Simulation summary

| formula | method | remark | Re–V pair migration energy (Ir sites) [eV] |
|---|---|---|---|
| rhenium diffusing through bulk iridium | RPBE | the same calculation in r2SCAN missed its lab check; not relaxed in its magnetic state | 3.25 |